DFT results

When CaAgSn3 [Cmmm] is calculated with r²SCAN, the unscreened plasma frequency is 4.50 eV, the vF,rms is 8.27 ×10⁵ m/s, the bulk resistivity × electron mean free path is 21.3 ×10⁻¹⁶ Ω m², the plasma frequency along the direction where it is lowest is 2.66 eV, the ωp,max is 5.33 eV and the ρ × λ (best axis) is 15.8 ×10⁻¹⁶ Ω m².
We ran r²SCAN on Ga1 Ta1 Zr1 [Fmmm] and found that its unscreened plasma frequency is 3.21 eV, its vF,rms is 4.12 ×10⁵ m/s, its bulk resistivity × electron mean free path is 21.1 ×10⁻¹⁶ Ω m², its plasma frequency along the direction where it is lowest is 2.83 eV, its ωp,max is 3.73 eV and its ρ × λ (best axis) is 15.9 ×10⁻¹⁶ Ω m².
We ran r²SCAN on Y2Zn2Te [P-6m2] and found that its unscreened plasma frequency is 2.85 eV, its vF,rms is 3.59 ×10⁵ m/s, its bulk resistivity × electron mean free path is 23.9 ×10⁻¹⁶ Ω m², its plasma frequency along the direction where it is lowest is 2.04 eV, its ωp,max is 3.18 eV and its ρ × λ (best axis) is 19.8 ×10⁻¹⁶ Ω m².
When C3 Cr2 Mn4 Zn3 [C2/c] is calculated with r²SCAN, the unscreened plasma frequency is 1.14 eV, the vF,rms is 1.62 ×10⁵ m/s, the bulk resistivity × electron mean free path is 66.3 ×10⁻¹⁶ Ω m², the plasma frequency along the direction where it is lowest is 0.77 eV, the ωp,max is 1.39 eV and the ρ × λ (best axis) is 47.7 ×10⁻¹⁶ Ω m².
When InTe (indium monotelluride) [P4/m] is calculated with r2SCAN+rVV10, the unscreened plasma frequency is 2.45 eV, the vF,rms is 5.66 ×10⁵ m/s, the bulk resistivity × electron mean free path is 49.7 ×10⁻¹⁶ Ω m², the plasma frequency along the direction where it is lowest is 0.77 eV, the ωp,max is 4.10 eV and the ρ × λ (best axis) is 18.3 ×10⁻¹⁶ Ω m².
When NbV3Ga2C2 [P3m1] is calculated with r²SCAN, the unscreened plasma frequency is 3.84 eV, the vF,rms is 3.45 ×10⁵ m/s, the bulk resistivity × electron mean free path is 12.8 ×10⁻¹⁶ Ω m², the plasma frequency along the direction where it is lowest is 2.45 eV, the ωp,max is 4.37 eV and the ρ × λ (best axis) is 10.3 ×10⁻¹⁶ Ω m².
We ran r²SCAN on Pt2Cu3Au3 [Immm] and found that its unscreened plasma frequency is 6.06 eV, its vF,rms is 7.26 ×10⁵ m/s, its bulk resistivity × electron mean free path is 10.5 ×10⁻¹⁶ Ω m², its plasma frequency along the direction where it is lowest is 5.94 eV, its ωp,max is 6.28 eV and its ρ × λ (best axis) is 9.44 ×10⁻¹⁶ Ω m².
We ran r²SCAN on Mg4 Pd1 Zn2 [R-3m] and found that its unscreened plasma frequency is 5.96 eV, its vF,rms is 8.94 ×10⁵ m/s, its bulk resistivity × electron mean free path is 13.3 ×10⁻¹⁶ Ω m², its plasma frequency along the direction where it is lowest is 5.29 eV, its ωp,max is 6.26 eV and its ρ × λ (best axis) is 12.3 ×10⁻¹⁶ Ω m².
We ran r²SCAN on Au1 Sc3 [Immm] and found that its unscreened plasma frequency is 3.49 eV, its vF,rms is 3.84 ×10⁵ m/s, its bulk resistivity × electron mean free path is 16.7 ×10⁻¹⁶ Ω m², its plasma frequency along the direction where it is lowest is 2.46 eV, its ωp,max is 4.32 eV and its ρ × λ (best axis) is 12.3 ×10⁻¹⁶ Ω m².
We ran r²SCAN on La8Ga2Al [C2/m] and found that its unscreened plasma frequency is 2.27 eV, its vF,rms is 2.86 ×10⁵ m/s, its bulk resistivity × electron mean free path is 29.4 ×10⁻¹⁶ Ω m², its plasma frequency along the direction where it is lowest is 1.84 eV, its ωp,max is 2.62 eV and its ρ × λ (best axis) is 22.9 ×10⁻¹⁶ Ω m².
When Mo1 Se4 Ti4 [I4/m] is calculated with r²SCAN, the unscreened plasma frequency is 2.39 eV, the vF,rms is 2.99 ×10⁵ m/s, the bulk resistivity × electron mean free path is 26.9 ×10⁻¹⁶ Ω m², the plasma frequency along the direction where it is lowest is 2.31 eV, the ωp,max is 2.55 eV and the ρ × λ (best axis) is 22.7 ×10⁻¹⁶ Ω m².
When SrIrInSn [R3m] is calculated with r²SCAN, the unscreened plasma frequency is 4.82 eV, the vF,rms is 7.10 ×10⁵ m/s, the bulk resistivity × electron mean free path is 15.3 ×10⁻¹⁶ Ω m², the plasma frequency along the direction where it is lowest is 4.04 eV, the ωp,max is 5.16 eV and the ρ × λ (best axis) is 13.7 ×10⁻¹⁶ Ω m².
We ran r²SCAN on Al3 Pa2 Zn1 [P63/mmc] and found that its unscreened plasma frequency is 2.98 eV, its vF,rms is 2.93 ×10⁵ m/s, its bulk resistivity × electron mean free path is 17.7 ×10⁻¹⁶ Ω m², its plasma frequency along the direction where it is lowest is 2.81 eV, its ωp,max is 3.29 eV and its ρ × λ (best axis) is 14.8 ×10⁻¹⁶ Ω m².
When Ga2 Pd1 Pt1 [P21] is calculated with r²SCAN, the unscreened plasma frequency is 3.65 eV, the vF,rms is 5.93 ×10⁵ m/s, the bulk resistivity × electron mean free path is 22.6 ×10⁻¹⁶ Ω m², the plasma frequency along the direction where it is lowest is 3.42 eV, the ωp,max is 3.85 eV and the ρ × λ (best axis) is 20.6 ×10⁻¹⁶ Ω m².
We ran r²SCAN on Y5Si2Sb [I4/mcm] and found that its unscreened plasma frequency is 1.91 eV, its vF,rms is 2.29 ×10⁵ m/s, its bulk resistivity × electron mean free path is 33.0 ×10⁻¹⁶ Ω m², its plasma frequency along the direction where it is lowest is 1.84 eV, its ωp,max is 2.05 eV and its ρ × λ (best axis) is 28.5 ×10⁻¹⁶ Ω m².
We ran r²SCAN on Ba1 Mn1 N3 [Cmcm] and found that its unscreened plasma frequency is 1.00 eV, its vF,rms is 1.98 ×10⁵ m/s, its bulk resistivity × electron mean free path is 112 ×10⁻¹⁶ Ω m², its plasma frequency along the direction where it is lowest is 0.31 eV, its ωp,max is 1.54 eV and its ρ × λ (best axis) is 51.0 ×10⁻¹⁶ Ω m².
We ran r²SCAN on In1 Sc1 Sn2 [P4/mmm] and found that its unscreened plasma frequency is 5.69 eV, its vF,rms is 7.50 ×10⁵ m/s, its bulk resistivity × electron mean free path is 12.2 ×10⁻¹⁶ Ω m², its plasma frequency along the direction where it is lowest is 5.54 eV, its ωp,max is 5.77 eV and its ρ × λ (best axis) is 12.0 ×10⁻¹⁶ Ω m².
We ran r²SCAN on Hf1 In9 La2 [P4/mmm] and found that its unscreened plasma frequency is 4.28 eV, its vF,rms is 6.87 ×10⁵ m/s, its bulk resistivity × electron mean free path is 20.4 ×10⁻¹⁶ Ω m², its plasma frequency along the direction where it is lowest is 3.97 eV, its ωp,max is 4.43 eV and its ρ × λ (best axis) is 19.0 ×10⁻¹⁶ Ω m².
When Heusler Ni2CuSb is calculated with r²SCAN, the unscreened plasma frequency is 6.67 eV, the vF,rms is 6.91 ×10⁵ m/s and the bulk resistivity × electron mean free path is 7.63 ×10⁻¹⁶ Ω m².
We ran r²SCAN on YIn8 [I4/mmm] and found that its unscreened plasma frequency is 5.54 eV, its vF,rms is 8.14 ×10⁵ m/s, its bulk resistivity × electron mean free path is 14.3 ×10⁻¹⁶ Ω m², its plasma frequency along the direction where it is lowest is 5.18 eV, its ωp,max is 5.72 eV and its ρ × λ (best axis) is 13.6 ×10⁻¹⁶ Ω m².
When C6 Eu1 [P63/mmc] is calculated with r²SCAN, the unscreened plasma frequency is 4.83 eV, the vF,rms is 6.44 ×10⁵ m/s, the bulk resistivity × electron mean free path is 14.3 ×10⁻¹⁶ Ω m², the plasma frequency along the direction where it is lowest is 1.47 eV, the ωp,max is 5.82 eV and the ρ × λ (best axis) is 9.96 ×10⁻¹⁶ Ω m².
When Ba2LaS3 [P-3m1] is calculated with r2SCAN+rVV10, the unscreened plasma frequency is 2.86 eV, the vF,rms is 5.73 ×10⁵ m/s, the bulk resistivity × electron mean free path is 35.0 ×10⁻¹⁶ Ω m², the plasma frequency along the direction where it is lowest is 1.55 eV, the ωp,max is 3.33 eV and the ρ × λ (best axis) is 26.1 ×10⁻¹⁶ Ω m².
We ran r²SCAN on cubic antiperovskite manganese copper nitride and found that its unscreened plasma frequency is 3.21 eV, its vF,rms is 4.06 ×10⁵ m/s, its bulk resistivity × electron mean free path is 20.8 ×10⁻¹⁶ Ω m² and its spin polarization of the current is 46 %.
We ran r²SCAN on B2 Cu5 Pd5 [F-43m] and found that its unscreened plasma frequency is 3.08 eV, its vF,rms is 4.00 ×10⁵ m/s and its bulk resistivity × electron mean free path is 22.9 ×10⁻¹⁶ Ω m².